DFT results

PBEsol predicts that Zr3HfO [Pm-3m, #221] has a formation energy of -1.2 eV/atom.
r²SCAN gives GaIn3Mg2O8 [R-3m, #166] (ε_biax = -3.6% in the (11-20) plane, all other strains zero) (remark: without LO-TO splitting) a highest zone-center phonon frequency of 694 cm-1.